Cd<sub>4</sub>TeS<sub>3</sub> in #156 by DFT-HSE06 -> calculated smallest direct band-gap energy E<sub>g</sub>,dir 0.76 eV